First-principles data

DFT (PBE) predicts that tetragonal Cu2AlN2I [I-4m2] has a lattice constant a of 3.816 Å, a density of 6.169 g/cm³ and a mean distance to the nearest neighbour of 2.159 Å.
DFT (PBEsol) gives zircon-type ZrSiO4 (+1.5% (001) biaxial strain, out-of-plane dimension fixed) a calculated band gap of 4.52 eV. As measured, unstrained ZrSiO4 (body-centred tetragonal, I41/amd) has a band gap of 6.5 eV (approximate experimental value).
r2SCAN+D3(BJ) gives monoclinic CuSe2O5 [C2/c] (+1.5% (010) biaxial strain, out-of-plane dimension fixed) (remark: not the ground state; doubtful) a calculated band gap of 0.91 eV.
DFT (PBE) predicts that rocksalt VN [Fm-3m] has a density of states within about 0.2 eV of the Fermi level of 0.850 states/eV per atom and a mean Fermi velocity of 4.276 10⁵ m/s.